| crystal | system | functional | remark | segregation energy from a substitutional site in bulk Mo (negative if bound) (most stable site) [eV] |
|---|---|---|---|---|
| Pd at the Σ9 (221)[1-10] symmetric tilt grain boundary in bcc Mo | one solute atom per 0.89 nm² | DFT (PBEsol) | the same calculation in r2SCAN missed its lab check | -1.38 |